Computed values

formula  space group  system  method  magnetic moment per atom [μ_B/atom]
Fe3PtNi2  P4/mmm  -  DFT (r2SCAN)  1.78
Fe5Co6Al  C2/m  -  DFT (r2SCAN)  2.06
As1 Pd1 Rh1  -  thin (100)-oriented layer, thickness: approx. 8 Å, indexing: ordered cell, substitution: Co for outermost Rh  DFT (PBEsol)  0.03
Ag1 Hf1 Zr2  -  thin (110)-oriented layer, approx. thickness 9 Å, Ti instead of the outermost Zr  HISS  0.37
(1 1 0) Co3 Fe2 Pt5 surface  P4/mmm, No. 123  5.7 Å thick layer  DFT (PBEsol)  1.44
(1 0 0) Fe1 Si2 Ti2 surface  P4/mbm, No. 127  9.0 Å thick layer  DFT (PBEsol)  0.15
(1 1 0) Co1 Ga4 Rh3 surface  P4/mmm, No. 123  8.4 Å thick layer  DFT (r2SCAN)  0.09
(11-20) Ba1 F6 Os1 surface  R-3, No. 148  3.7 Å thick layer  r2SCAN+D3(BJ)-ATM  0.25
MgTb  Pm-3m  -  hybrid DFT (HSE06)  3.45
Cl5 Ni1 Rb2  I4mm, No. 107  -  r2SCAN+rVV10  0.12
Cr1 Ge1 O4  I41md, No. 109  -  optB88-vdW+U  0.33
Sr2UCu2S5  C2/m  (010) surface, 3.9 Å film  DFT (PBEsol)  0.20